Relaxed structures from a DFT study of Nb on Si's site at the Frank partial of interstitial type in Si (Fd-3m)

They can include metastable forms and reference structures, such as a clean host or a free molecule. Learned potentials proposed many of the starting structures, and made any amorphous part.

The defect in the dipole's cell (NbSi623, net moment 1 μB), relaxed in r2SCAN:
624
Lattice="20.0514 -20.3168 -0.0005 20.2121 20.3168 -0.0013 0 0 15.3992" pbc="T T T"
Si 25.357 -12.397 0.02
Si 18.646 -9.761 0.015
Si 20.894 -9.017 0.038
Si 14.14 -6.757 0.039
Si 25.553 6.809 0.028
Si 18.797 9.022 0.041
Si 25.576 9.198 0
Si 21.045 9.773 0.018
Si 14.335 12.399 0.022
Si 25.371 -10.055 0.06
Si 27.656 -9.528 0.106
Si 27.652 -7.148 0.124
Si 20.915 -6.669 0.08
Si 29.919 -6.576 0.136
Si 23.192 -5.99 0.104
Si 16.374 -5.892 0.066
Si 23.23 -3.619 0.146
Si 16.385 -3.514 0.119
Si 11.799 -2.809 0.119
Si 18.662 -2.737 0.131
Si 21.029 2.75 0.132
Si 23.302 3.534 0.119
Si 16.451 3.604 0.143
Si 23.325 5.916 0.069
Si 16.495 5.98 0.103
Si 9.777 6.558 0.134
Si 18.774 6.67 0.081
Si 12.042 7.138 0.122
Si 12.039 9.519 0.106
Si 14.322 10.055 0.061
Si 29.936 -4.186 0.184
Si 25.511 -2.926 0.178
Si 18.712 -0.365 0.196
Si 20.987 0.377 0.198
Si 14.165 2.894 0.17
Si 9.757 4.162 0.177
Si 25.512 -0.52 0.303
Si 14.175 0.473 0.281
Nb 28.089 2.733 0.324
Si 11.914 -0.294 0.425
Si 27.804 0.107 0.5
Si 8.297 -1.336 1.469
Si 31.314 1.352 1.46
Si 6.009 -1.133 1.593
Si 33.714 -1.105 1.649
Si 33.623 1.159 1.583
Si 19.739 -19.146 1.745
Si 35.829 -1.935 1.733
Si 5.95 1.128 1.651
Si 3.839 1.956 1.734
Si 37.804 1.98 1.726
Si 22.083 18.351 1.728
Si 19.935 19.16 1.745
Si 17.562 -15.995 1.827
Si 19.756 -15.205 1.848
Si 6.383 -4.761 1.837
Si 8.502 -3.63 1.837
Si 31.152 3.675 1.773
Si 33.3 4.785 1.816
Si 22.127 16.01 1.833
Si 24.117 -16.062 1.866
Si 26.442 -13.254 1.944
Si 13.082 -13.203 1.855
Si 19.753 -12.874 1.893
Si 15.266 -12.23 1.88
Si 21.987 -12.149 1.917
Si 15.273 -9.872 1.92
Si 10.813 -9.561 1.884
Si 17.501 -9.019 1.944
Si 10.856 -7.184 1.884
Si 33.326 -4.734 1.898
Si 35.618 -4.238 1.868
Si 6.362 4.738 1.896
Si 28.852 7.235 1.874
Si 22.193 9.035 1.947
Si 28.887 9.612 1.885
Si 24.419 9.899 1.924
Si 17.703 12.156 1.92
Si 24.428 12.255 1.885
Si 19.937 12.886 1.897
Si 26.611 13.23 1.862
Si 13.251 13.256 1.947
Si 19.933 15.217 1.852
Si 28.74 -10.446 2.035
Si 22.007 -9.815 1.96
Si 24.282 -9.193 1.988
Si 31.002 -7.506 2.047
Si 24.301 -6.833 2.026
Si 17.517 -6.657 1.988
Si 12.979 -6.025 1.968
Si 19.779 -5.885 2.009
Si 12.967 -3.59 2.034
Si 19.914 5.894 2.011
Si 26.711 6.106 1.96
Si 22.175 6.672 1.99
Si 15.388 6.826 2.025
Si 8.694 7.492 2.044
Si 15.41 9.19 1.988
Si 17.684 9.82 1.963
Si 10.957 10.435 2.036
Si 26.581 -6.222 2.054
Si 26.615 -3.822 2.094
Si 19.809 -3.522 2.053
Si 22.096 -2.796 2.073
Si 15.228 -2.735 2.051
Si 22.119 -0.417 2.133
Si 17.571 0.422 2.129
Si 24.388 2.736 2.077
Si 17.592 2.798 2.072
Si 10.792 3.155 2.137
Si 19.878 3.53 2.056
Si 26.587 3.677 2.091
Si 13.071 3.799 2.086
Si 13.109 6.205 2.05
Si 28.907 -3.239 2.175
Si 15.304 -0.34 2.179
Si 24.385 0.334 2.186
Si 10.877 0.718 2.425
Si 28.822 -0.848 2.476
Si 8.824 -0.067 3.332
Si 30.845 0.063 3.334
Si 5.031 -1.923 3.54
Si 34.625 1.941 3.528
Si 32.53 -1.589 3.575
Si 2.876 -1.156 3.643
Si 36.785 1.173 3.633
Si 7.15 1.597 3.571
Si 20.753 -18.343 3.674
Si 36.833 -1.14 3.657
Si 2.84 1.156 3.659
Si 29.951 4.17 3.746
Si 34.502 4.234 3.734
Si 18.921 18.357 3.673
Si 20.831 -16.001 3.769
Si 23.048 -15.265 3.793
Si 16.462 -15.228 3.755
Si 23.078 -12.952 3.839
Si 16.43 -12.906 3.801
Si 18.643 -12.1 3.821
Si 11.955 -10.228 3.809
Si 14.116 -9.163 3.848
Si 9.706 -6.533 3.799
Si 5.179 -4.212 3.753
Si 9.726 -4.144 3.785
Si 32.244 -3.878 3.822
Si 7.447 3.881 3.817
Si 29.985 6.564 3.79
Si 32.122 7.724 3.783
Si 27.739 10.261 3.812
Si 21.048 12.114 3.825
Si 27.783 12.624 3.792
Si 23.26 12.925 3.807
Si 16.613 12.961 3.841
Si 23.222 15.246 3.764
Si 16.639 15.276 3.795
Si 18.855 16.014 3.772
Si 25.357 -12.397 3.87
Si 25.371 -10.056 3.911
Si 18.648 -9.76 3.865
Si 20.896 -9.013 3.889
Si 14.133 -6.771 3.889
Si 20.92 -6.662 3.931
Si 16.367 -5.899 3.916
Si 27.896 2.796 3.934
Si 23.325 5.913 3.918
Si 18.773 6.67 3.933
Si 25.557 6.808 3.896
Si 18.797 9.021 3.891
Si 25.576 9.199 3.854
Si 21.045 9.773 3.869
Si 14.322 10.055 3.912
Si 14.335 12.398 3.873
Si 27.656 -9.53 3.957
Si 27.654 -7.15 3.977
Si 29.925 -6.592 3.999
Si 23.199 -5.977 3.954
Si 23.24 -3.601 3.996
Si 16.38 -3.519 3.969
Si 25.527 -2.899 4.025
Si 11.799 -2.809 3.969
Si 18.657 -2.741 3.982
Si 18.706 -0.369 4.048
Si 21.009 2.747 3.996
Si 14.165 2.894 4.021
Si 23.274 3.53 3.998
Si 16.45 3.604 3.996
Si 9.759 4.162 4.027
Si 16.495 5.98 3.954
Si 9.778 6.558 3.984
Si 12.043 7.138 3.973
Si 12.04 9.519 3.958
Si 29.943 -4.21 4.057
Si 25.514 -0.476 4.139
Si 20.98 0.374 4.051
Si 14.175 0.473 4.132
Si 11.914 -0.294 4.276
Si 27.783 0.263 4.276
Si 8.297 -1.335 5.319
Si 31.375 1.344 5.317
Si 6.009 -1.133 5.443
Si 33.665 1.149 5.441
Si 33.731 -1.114 5.502
Si 5.949 1.128 5.501
Si 19.734 -19.145 5.591
Si 35.84 -1.945 5.585
Si 3.839 1.956 5.584
Si 37.797 1.98 5.57
Si 22.081 18.353 5.577
Si 19.933 19.16 5.594
Si 24.12 -16.062 5.714
Si 17.558 -15.994 5.674
Si 19.754 -15.204 5.696
Si 13.077 -13.207 5.705
Si 19.754 -12.873 5.742
Si 15.262 -12.231 5.728
Si 10.808 -9.57 5.734
Si 10.854 -7.191 5.733
Si 6.383 -4.761 5.687
Si 33.33 -4.733 5.749
Si 35.623 -4.245 5.719
Si 8.502 -3.63 5.687
Si 31.175 3.647 5.653
Si 6.364 4.738 5.745
Si 33.297 4.783 5.667
Si 28.839 7.216 5.727
Si 28.886 9.596 5.733
Si 24.428 12.254 5.736
Si 19.937 12.886 5.746
Si 26.611 13.231 5.712
Si 19.932 15.217 5.701
Si 22.125 16.012 5.682
Si 26.443 -13.255 5.794
Si 21.989 -12.146 5.766
Si 15.272 -9.874 5.769
Si 22.01 -9.811 5.81
Si 24.285 -9.186 5.837
Si 17.5 -9.019 5.793
Si 17.518 -6.657 5.837
Si 12.976 -6.03 5.817
Si 26.722 6.041 5.809
Si 22.179 6.671 5.842
Si 22.193 9.034 5.798
Si 15.41 9.189 5.839
Si 17.684 9.82 5.813
Si 24.419 9.897 5.777
Si 17.703 12.156 5.769
Si 13.252 13.257 5.798
Si 28.741 -10.446 5.885
Si 31.005 -7.512 5.906
Si 24.307 -6.823 5.875
Si 26.587 -6.208 5.903
Si 19.78 -5.884 5.859
Si 26.622 -3.8 5.941
Si 12.966 -3.593 5.884
Si 19.811 -3.52 5.903
Si 22.099 -2.791 5.924
Si 15.226 -2.736 5.901
Si 24.463 2.742 5.907
Si 17.587 2.798 5.928
Si 19.871 3.53 5.916
Si 26.726 3.595 5.872
Si 13.072 3.798 5.937
Si 19.915 5.894 5.862
Si 13.109 6.204 5.901
Si 15.389 6.826 5.876
Si 8.695 7.492 5.894
Si 10.958 10.43 5.89
Si 28.901 -3.164 5.997
Si 22.123 -0.415 5.982
Si 15.303 -0.341 6.03
Si 24.39 0.345 6.036
Si 17.568 0.421 5.981
Si 10.793 3.155 5.987
Si 28.811 -0.723 6.288
Si 10.877 0.718 6.276
Si 8.823 -0.066 7.181
Si 30.859 0.079 7.187
Si 5.03 -1.921 7.389
Si 32.532 -1.585 7.423
Si 7.149 1.597 7.421
Si 34.644 1.94 7.387
Si 20.749 -18.342 7.522
Si 2.874 -1.156 7.492
Si 36.838 -1.141 7.509
Si 2.836 1.156 7.507
Si 36.799 1.172 7.489
Si 18.924 18.356 7.525
Si 20.837 -16.001 7.613
Si 23.052 -15.263 7.64
Si 16.463 -15.227 7.602
Si 16.431 -12.905 7.648
Si 9.706 -6.536 7.647
Si 5.177 -4.21 7.601
Si 9.725 -4.146 7.634
Si 29.965 4.168 7.612
Si 34.505 4.232 7.583
Si 29.987 6.561 7.641
Si 32.122 7.723 7.634
Si 27.783 12.619 7.64
Si 23.221 15.248 7.612
Si 16.642 15.273 7.647
Si 18.857 16.014 7.622
Si 23.08 -12.95 7.687
Si 25.359 -12.394 7.719
Si 18.644 -12.099 7.669
Si 11.955 -10.229 7.659
Si 18.649 -9.758 7.714
Si 14.116 -9.163 7.697
Si 20.898 -9.01 7.738
Si 14.134 -6.77 7.738
Si 32.246 -3.873 7.67
Si 7.445 3.88 7.668
Si 25.568 6.782 7.737
Si 18.797 9.022 7.741
Si 25.582 9.179 7.698
Si 21.045 9.772 7.719
Si 27.74 10.254 7.659
Si 21.048 12.113 7.675
Si 14.336 12.399 7.723
Si 23.258 12.928 7.655
Si 16.614 12.959 7.692
Si 25.374 -10.051 7.759
Si 27.659 -9.523 7.806
Si 27.655 -7.141 7.824
Si 20.923 -6.66 7.78
Si 29.919 -6.562 7.838
Si 23.202 -5.972 7.803
Si 16.368 -5.898 7.766
Si 23.244 -3.596 7.846
Si 16.382 -3.518 7.819
Si 11.798 -2.81 7.819
Si 18.66 -2.739 7.832
Si 21.04 2.749 7.838
Si 27.898 2.823 7.823
Si 23.322 3.53 7.832
Si 16.45 3.604 7.849
Si 23.332 5.911 7.769
Si 16.496 5.98 7.804
Si 9.777 6.558 7.834
Si 18.775 6.67 7.784
Si 12.043 7.135 7.824
Si 12.041 9.514 7.809
Si 14.322 10.055 7.762
Si 29.936 -4.164 7.888
Si 25.531 -2.888 7.875
Si 18.711 -0.366 7.897
Si 20.987 0.376 7.901
Si 14.164 2.893 7.873
Si 9.757 4.162 7.877
Si 25.519 -0.465 7.99
Si 14.174 0.472 7.983
Si 11.913 -0.295 8.126
Si 27.779 0.301 8.138
Si 8.296 -1.335 9.168
Si 31.382 1.355 9.171
Si 6.008 -1.133 9.293
Si 33.67 1.15 9.293
Si 19.74 -19.146 9.445
Si 35.838 -1.944 9.435
Si 33.729 -1.112 9.354
Si 5.947 1.128 9.35
Si 3.836 1.956 9.434
Si 37.805 1.98 9.426
Si 22.083 18.352 9.428
Si 19.935 19.16 9.446
Si 17.574 -15.994 9.514
Si 19.765 -15.202 9.54
Si 6.382 -4.76 9.534
Si 8.501 -3.63 9.535
Si 31.19 3.657 9.514
Si 33.311 4.788 9.519
Si 22.127 16.012 9.532
Si 24.117 -16.062 9.564
Si 26.442 -13.254 9.643
Si 13.084 -13.202 9.554
Si 19.758 -12.871 9.589
Si 15.267 -12.227 9.577
Si 21.991 -12.144 9.615
Si 15.275 -9.87 9.618
Si 10.809 -9.567 9.583
Si 17.503 -9.016 9.642
Si 10.855 -7.189 9.581
Si 33.329 -4.731 9.598
Si 35.623 -4.245 9.568
Si 6.361 4.738 9.596
Si 28.842 7.22 9.578
Si 22.196 9.031 9.646
Si 28.887 9.599 9.581
Si 24.421 9.895 9.617
Si 17.704 12.155 9.62
Si 24.428 12.252 9.58
Si 19.937 12.886 9.596
Si 26.61 13.233 9.557
Si 13.251 13.258 9.647
Si 19.933 15.217 9.552
Si 28.741 -10.445 9.734
Si 22.012 -9.809 9.659
Si 24.287 -9.184 9.686
Si 31.002 -7.503 9.743
Si 24.309 -6.82 9.724
Si 17.52 -6.655 9.686
Si 12.977 -6.028 9.666
Si 19.782 -5.881 9.708
Si 12.967 -3.592 9.733
Si 19.92 5.893 9.711
Si 26.724 6.05 9.671
Si 22.183 6.668 9.692
Si 15.388 6.826 9.725
Si 8.694 7.493 9.743
Si 15.41 9.19 9.689
Si 17.684 9.82 9.663
Si 10.956 10.436 9.733
Si 26.589 -6.204 9.752
Si 26.625 -3.795 9.791
Si 19.815 -3.518 9.752
Si 28.903 -3.151 9.847
Si 22.103 -2.788 9.774
Si 15.228 -2.735 9.75
Si 22.129 -0.411 9.833
Si 17.573 0.422 9.83
Si 24.479 2.749 9.768
Si 17.601 2.798 9.775
Si 10.791 3.155 9.837
Si 19.892 3.529 9.761
Si 26.742 3.61 9.757
Si 13.069 3.798 9.787
Si 13.109 6.203 9.751
Si 15.306 -0.34 9.88
Si 24.395 0.351 9.891
Si 28.808 -0.709 10.146
Si 10.876 0.718 10.125
Si 8.823 -0.067 11.031
Si 30.859 0.091 11.039
Si 5.031 -1.923 11.24
Si 34.645 1.942 11.241
Si 32.525 -1.583 11.273
Si 2.876 -1.156 11.343
Si 36.798 1.17 11.341
Si 7.149 1.597 11.27
Si 20.751 -18.343 11.375
Si 16.494 -15.221 11.442
Si 36.836 -1.143 11.359
Si 2.838 1.156 11.359
Si 34.548 4.238 11.414
Si 18.923 18.355 11.376
Si 20.831 -16.001 11.467
Si 23.047 -15.264 11.492
Si 23.078 -12.951 11.538
Si 16.44 -12.9 11.495
Si 18.65 -12.095 11.518
Si 11.958 -10.221 11.507
Si 14.12 -9.158 11.546
Si 9.706 -6.53 11.495
Si 5.179 -4.212 11.452
Si 9.725 -4.142 11.483
Si 32.245 -3.872 11.519
Si 7.444 3.881 11.518
Si 29.98 4.181 11.466
Si 29.995 6.573 11.493
Si 32.128 7.733 11.481
Si 25.578 9.196 11.545
Si 27.737 10.268 11.502
Si 21.049 12.114 11.524
Si 27.782 12.629 11.486
Si 23.261 12.924 11.503
Si 16.613 12.96 11.542
Si 23.223 15.246 11.462
Si 16.641 15.274 11.496
Si 18.856 16.013 11.472
Si 25.357 -12.396 11.569
Si 25.372 -10.053 11.609
Si 18.653 -9.755 11.563
Si 20.9 -9.009 11.587
Si 14.135 -6.767 11.588
Si 20.924 -6.658 11.629
Si 16.37 -5.896 11.615
Si 23.338 5.914 11.623
Si 18.775 6.67 11.631
Si 25.566 6.807 11.586
Si 18.798 9.021 11.591
Si 21.046 9.773 11.567
Si 14.322 10.055 11.611
Si 14.335 12.399 11.572
Si 27.657 -9.526 11.655
Si 27.653 -7.145 11.672
Si 29.919 -6.573 11.681
Si 23.202 -5.972 11.653
Si 29.938 -4.183 11.725
Si 23.246 -3.596 11.696
Si 16.384 -3.516 11.668
Si 25.532 -2.89 11.727
Si 11.799 -2.808 11.667
Si 18.662 -2.737 11.681
Si 18.716 -0.364 11.748
Si 21.051 2.751 11.692
Si 27.912 2.837 11.717
Si 14.166 2.893 11.72
Si 23.337 3.531 11.694
Si 16.452 3.604 11.693
Si 9.757 4.162 11.727
Si 16.496 5.98 11.653
Si 9.777 6.558 11.683
Si 12.042 7.139 11.672
Si 12.039 9.52 11.655
Si 25.521 -0.466 11.844
Si 20.994 0.378 11.754
Si 14.175 0.473 11.831
Si 11.914 -0.294 11.975
Si 27.777 0.3 12.007
Si 8.297 -1.335 13.018
Si 31.374 1.37 13.027
Si 6.009 -1.134 13.143
Si 33.662 1.15 13.145
Si 33.724 -1.112 13.203
Si 5.949 1.127 13.2
Si 19.736 -19.146 13.296
Si 35.835 -1.944 13.285
Si 3.839 1.956 13.284
Si 37.8 1.98 13.278
Si 31.274 3.692 13.324
Si 33.371 4.807 13.342
Si 22.083 18.352 13.278
Si 19.935 19.16 13.296
Si 24.117 -16.062 13.415
Si 17.562 -15.994 13.374
Si 19.757 -15.204 13.397
Si 13.1 -13.187 13.396
Si 19.754 -12.873 13.441
Si 15.278 -12.22 13.424
Si 10.813 -9.555 13.43
Si 10.856 -7.18 13.43
Si 6.383 -4.761 13.386
Si 33.327 -4.732 13.447
Si 35.621 -4.245 13.418
Si 8.502 -3.63 13.386
Si 6.361 4.738 13.446
Si 28.843 7.253 13.419
Si 28.887 9.623 13.425
Si 24.428 12.255 13.432
Si 19.937 12.885 13.446
Si 26.612 13.23 13.41
Si 19.933 15.217 13.402
Si 22.127 16.01 13.381
Si 26.442 -13.254 13.493
Si 21.988 -12.147 13.465
Si 15.28 -9.864 13.466
Si 22.009 -9.813 13.509
Si 24.284 -9.189 13.536
Si 17.507 -9.013 13.491
Si 17.521 -6.652 13.535
Si 12.979 -6.024 13.516
Si 26.726 6.084 13.512
Si 22.178 6.672 13.538
Si 22.194 9.035 13.496
Si 15.41 9.19 13.538
Si 17.684 9.82 13.513
Si 24.42 9.899 13.468
Si 17.703 12.156 13.47
Si 13.25 13.258 13.496
Si 28.74 -10.445 13.583
Si 31.001 -7.503 13.593
Si 24.304 -6.828 13.574
Si 26.584 -6.214 13.601
Si 19.783 -5.88 13.557
Si 26.623 -3.809 13.639
Si 12.968 -3.589 13.582
Si 19.816 -3.516 13.602
Si 22.104 -2.788 13.624
Si 15.229 -2.734 13.6
Si 17.594 2.798 13.62
Si 24.509 2.751 13.633
Si 19.881 3.53 13.602
Si 13.071 3.799 13.635
Si 19.916 5.894 13.559
Si 13.109 6.205 13.6
Si 15.388 6.826 13.574
Si 8.694 7.493 13.593
Si 10.956 10.437 13.584
Si 28.91 -3.193 13.68
Si 22.139 -0.408 13.686
Si 15.305 -0.339 13.728
Si 17.572 0.422 13.678
Si 10.792 3.155 13.686
Si 26.784 3.659 13.668
Si 24.412 0.348 13.753
Si 28.799 -0.779 13.984
Si 10.877 0.718 13.975
Si 8.824 -0.067 14.881
Si 30.827 0.072 14.868
Si 5.032 -1.923 15.09
Si 32.519 -1.586 15.121
Si 7.15 1.597 15.12
Si 34.634 1.942 15.092
Si 20.753 -18.343 15.224
Si 2.876 -1.157 15.193
Si 36.835 -1.14 15.208
Si 2.839 1.155 15.208
Si 36.792 1.173 15.194
Si 30.068 4.346 15.209
Si 18.922 18.356 15.225
Si 20.831 -16.001 15.318
Si 23.047 -15.264 15.342
Si 16.471 -15.227 15.307
Si 16.431 -12.905 15.349
Si 9.707 -6.533 15.347
Si 5.179 -4.212 15.302
Si 9.726 -4.144 15.334
Si 34.515 4.236 15.286
Si 30.039 6.676 15.329
Si 32.166 7.78 15.327
Si 27.783 12.624 15.34
Si 23.223 15.246 15.312
Si 16.639 15.276 15.347
Si 18.855 16.014 15.322
Si 23.077 -12.951 15.388
Si 18.643 -12.101 15.37
Si 11.973 -10.189 15.356
Si 14.131 -9.143 15.396
Si 32.243 -3.876 15.369
Si 7.445 3.881 15.367
Si 27.74 10.261 15.358
Si 21.049 12.114 15.375
Si 23.26 12.925 15.354
Si 16.612 12.961 15.392
